{"compound": "Fe", "space_group": "Im-3m", "system": "cleavage through a sheet of interstitial H in the (100) plane, 3.22 H per nm² or 1 per 4 primitive cells of the plane, neutral cell, cut between atomic planes 1.39 Å apart, with H in the crystal before cleaving", "method": "PBEsol", "Bader charge on H [e]": -0.36, "nearest H–Fe separation [Å]": 1.633, "local magnetic moment on H [μ_B]": 0.02, "expansion perpendicular to the sheet [Å]": 0.07}